{"compound": "Pd3Al", "space_group": "#127", "system": "Ga-on-Al substitution, substituted fraction x = 1/8", "method": "BEEF-vdW", "remark": "doubtful: it includes the strain energy of another functional's geometry", "energy of substitution [eV]": 0.58}
{"compound": "Sc4PtAu2Zn", "space_group": "#166", "method": "OFR2", "DOS near E_F (about ±0.4 eV) [states/eV per atom]": 0.679}
{"compound": "SrCaYAgSe4", "space_group": "#10", "method": "vdW-DF", "electron effective mass [m0]": 0.49}
{"compound": "B-type Sc2O3", "space_group": "#12", "system": "Ti-on-Sc substitution (site 2 of 3), substituted fraction x = 1/18", "method": "PET-OMat-S (machine-learned potential)", "energy of substitution [eV]": 1.38}
{"compound": "MgZn6Se5Te2", "space_group": "#160", "system": "Au-on-Zn substitution (site 2 of 6), substituted fraction x = 1/18", "method": "HSE06", "remark": "doubtful: it includes the strain energy of another functional's geometry", "energy of substitution [eV]": 1.65}
{"compound": "SnGe2C", "space_group": "#187", "system": "neutral vacancy on the Ge sublattice (next to 4 Ge), 32-atom host supercell, chemical potentials taken from the elemental phases", "method": "r2SCAN+D3(BJ)", "defect formation energy [eV]": 1.54}
{"compound": "LaAg6Al6", "space_group": "#12", "method": "r2SCAN", "length of lattice vector a [angstrom]": 10.86, "lattice constant b [angstrom]": 9.174, "lattice constant c [angstrom]": 5.360}
{"compound": "VMoTaO6(101)", "space_group": "#113", "system": "slab thickness = 8.3 Å", "method": "HSE06", "remark": "doubtful: it includes the strain energy of another functional's geometry", "γ_surf [J/m^2]": 1.53}
{"compound": "NbIr8(110)", "space_group": "#139", "system": "slab thickness = 11.6 Å", "method": "r2SCAN", "average nearest-neighbor distance ⟨d_NN⟩ [angstrom]": 2.681, "height difference between the highest and lowest nuclei in the film [angstrom]": 9.523, "shortest interatomic distance d_min [angstrom]": 2.655}
{"compound": "Zn3PBrI2", "space_group": "#6", "system": "Ge-on-P substitution, substituted fraction x = 1/4", "method": "PBEsol", "remark": "doubtful", "net magnetic moment of the simulation cell (spin only) [μ_B]": 0.333, "maximum local spin moment [μ_B]": 0.056}
{"compound": "ordered Sc0.2In0.4Al0.2Ga0.2N", "space_group": "#8", "method": "HSE06", "K_0 [GPa]": 165}
{"compound": "KBa2BiO5", "space_group": "#71", "system": "N-on-O substitution (next to 1 Bi), substituted fraction x = 1/20", "method": "HSE06", "length of lattice vector a [angstrom]": 4.290, "lattice constant b [angstrom]": 6.481, "lattice constant c [angstrom]": 12.19, "mean shortest interatomic distance from the doping site [angstrom]": 2.135, "relative variation of the volume per atom [%]": 0.836}
{"compound": "ordered CsMg0.5Cd0.5Bi", "space_group": "#115", "system": "neutral vacancy on the Cs sublattice, simulation box of 24 atoms", "method": "r2SCAN", "mean radial displacement of the defect's first coordination shell (positive outward) [angstrom]": -0.060, "maximum host-atom displacement [angstrom]": 0.135}
{"compound": "BaS3(100)", "space_group": "#41", "system": "slab thickness = 10.3 Å", "method": "PBEsol+D3", "γ_surf [J/m^2]": 0.48}
{"compound": "Sc5ZrRh6(010)", "space_group": "#65", "system": "slab thickness = 13.5 Å", "method": "PBEsol", "computed energy band gap [eV]": 0.00}
{"compound": "Sc2Zr3Ni2", "space_group": "C2/m", "system": "(001) surface, 15.0 Å film", "method": "r2SCAN", "γ_surf [J/m^2]": 1.82}
{"compound": "Sr3TaGa2O9", "space_group": "#164", "system": "Si-on-Ga substitution, substituted fraction x = 1/4", "method": "r2SCAN", "DOS near E_F (about ±0.4 eV) [states/eV per atom]": 0.318}
{"compound": "CuTiO3", "space_group": "#2", "system": "neutral vacancy on the Ti sublattice, simulation box of 30 atoms", "method": "PBEsol", "remark": "doubtful: the moment doesn't fit the electron count, so bands are partly filled on this k-mesh", "computed E_gap (HOMO-LUMO) [eV]": 0.000}
{"compound": "Co3Se4", "space_group": "C2/m", "method": "PET-OMat-S (machine-learned potential)", "isotropic shear modulus μ (Hill approximation) [GPa]": 46.78, "Young's modulus E in the Hill approximation [GPa]": 119.7, "Voigt-Reuss-Hill Poisson ratio ν_VRH": 0.279, "aggregate compressional wave velocity V_P [km s⁻¹]": 4.591, "shear sound speed (polycrystalline) [km s⁻¹]": 2.542, "Debye temperature from elastic wave velocities [K]": 333.6}
{"compound": "LiSrP", "space_group": "#129", "system": "neutral vacancy on the Li sublattice, 24-atom host supercell, chemical potentials taken from the elemental phases", "method": "vdW-DF-cx", "remark": "doubtful: it includes the strain energy of another functional's geometry", "defect formation energy [eV]": 1.83}
{"compound": "ordered Cd0.4Hg0.4Zn0.2S", "space_group": "#8", "method": "PBEsol", "shear sound speed (polycrystalline) [km s⁻¹]": 1.795, "Debye temperature from elastic wave velocities [K]": 209.5}
{"compound": "ZrCrB", "space_group": "P4/nmm", "system": "neutral Zr vacancy, 24-atom cell", "method": "LAK", "remark": "doubtful", "net magnetic moment of the simulation cell (spin only) [μ_B]": 0.000}
{"compound": "TaTi2Fe", "space_group": "#40", "method": "HISS", "DOS near E_F (about ±0.4 eV) [states/eV per atom]": 0.505}
{"compound": "In2GaP2As(100)", "space_group": "#119", "system": "slab thickness = 8.2 Å", "method": "PBEsol+D3(BJ)", "computed energy band gap [eV]": 1.00}